First-principles data

cluster of 5 Pd atoms on Cu(111), lowest-energy isomer identified, without surface reaction by RPBE (remark: the same calculation in r2SCAN+rVV10 missed its lab check) -> binding energy per atom against isolated adatoms (positive if bound) 0.31 eV, binding energy per atom against free atoms (positive if bound) 2.82 eV, energy to split into adsorbed clusters of 3 and 2 atoms 0.62 eV
hydroxylated α-cristobalite SiO$_{2}$(101) (single silanols, 4.9 OH/nm²), O atom (in C4H11HfO3; bonded to C and Hf; one of 2 alike) of the adsorbed product of the step O-Hf(OEt)3* + H2O → O-Hf(OH)(OEt)2* + EtOH (earlier: Hf(OEt)4 monomer binds at O-H and loses OEt as EtOH), at a coverage of 0.61/nm² by r²SCAN ΔSCF on r²SCAN+rVV10 geometries (remark: its lab check passed, but had no case like this; the product may have lower forms) -> core-level O 1s binding energy (from the vacuum level of the adsorbate-free surface, calibrated to one measured line) 537.02 eV, core-level O 1s binding-energy shift (relative to the substrate's own line) -0.96 eV, initial-state part of the O 1s shift (relative to the substrate's own line) -0.48 eV, final-state (screening) part of the O 1s shift (relative to the substrate's own line) -0.48 eV
NO on the Al-terminated (100) surface of RuAl by optB88-vdW//rev-vdW-DF2 (remark: the same calculation in rev-vdW-DF2 missed its lab check) -> adsorption energy (negative if bound) -3.39 eV, formation energy (against NH3(g), H2O(g) and H2(g)) 0.71 eV
one Zn interstitial in porous carbon-doped oxide (SiCOH) with a methyl-to-Si ratio of 2/3, in the 0 charge state, mean over the most stable site of each cell by HSE06 on r²SCAN geometries (remark: not checked against measurements; the glass is a bond-switching model) -> solution energy (against a free Zn atom) -0.01 eV
breaking of the silicon-silicon bond in Si(SiH$_{3}$)(OH)$_{2}$-SiH$_{3}$ (a molecular model of silicon) by the OH⁻ ion in water, microsolvated by 3 extra waters, 1 mol/L etchant, associative route by r²SCAN-D4/SMD//B3LYP-D4 (remark: this method missed its lab check) -> Gibbs energy barrier at 25 °C (largest rise from the reactants or any minimum reached first) 50.4 kJ/mol, log10 of the Eyring rate per bond in s⁻¹ (25 °C, 1 mol/L of etchant) 4.0
gas-phase dissociation HfCpF → HfF + Cp by ωB97M-V//ωB97X-D3(BJ) (remark: not checked against measurements; spin-contaminated) -> bond dissociation energy at 0 K 4.26 eV
(01-12) surface of α (corundum, R-3c) Al2O3, with water at a chemical potential of -1.0 eV from a free molecule's energy at 0 K, lowest termination found by r²SCAN+rVV10 (remark: not checked against measurements) -> water coverage 8.2 H2O per nm²
hydrogen interstitial close to the amorphous ZrO$_{2}$/amorphous Al$_{2}$O$_{3}$ interface, 1.7 Å from interface 1 in a-Al$_{2}$O$_{3}$, bonded to 1 O for q = +1 and to 1 Al for q = -1 by TASK (remark: one site in one model; the H stays a proton, with its electrons on the stack's own atoms; the same calculation in HSE06 missed its lab check) -> effective correlation energy U (charge 0) -1.64 eV
Ge-doped tetragonal Hf$_{0.5}$Zr$_{0.5}$O$_{2}$ (P42/nmc) with 6.25% of the cation sites substituted, 0% biaxial strain relative to the polar phase's (111) plane, lowest-energy orientation for this phase, one Hf$_{15}$Zr$_{15}$Ge$_{2}$O$_{64}$ SQS cell by HSE06 on r²SCAN+rVV10 geometries (remark: not checked against measurements) -> theoretical band gap (counting any defect levels) 5.96 eV
gas-phase dissociative ionization e⁻ + MoOCl(NMe2) → MoO(NMe2)⁺ + Cl + 2 e⁻ by r²SCAN-D4//ωB97X-D3(BJ) (remark: not checked against measurements; a ground state's spin is unsure) -> thermochemical threshold energy at 0 K 11.73 eV
gas-phase electron-impact dissociative ionization TiF$_{2}$Cl$_{2}$ + e⁻ → Cl⁺ + TiF$_{2}$Cl + 2e⁻ by ωB97M-V//ωB97X-D3(BJ) (remark: not checked against measurements) -> thermochemical threshold energy at 0 K 16.75 eV
H interstitial in 1:3:6 (In:Ga:Zn) amorphous In-Ga-Zn oxide, q = +1, hydroxyl site: O coordinated by Zn (2.03 Å), Zn (2.11 Å), In (2.28 Å), next O 1.73 Å away from H by r²SCAN (remark: a learned potential made the glass; this method's wavenumbers just missed their lab check) -> harmonic O-H stretch wavenumber 3026 cm-1, O-H bond length 1.002 Å, Bader charge of H 0.62 e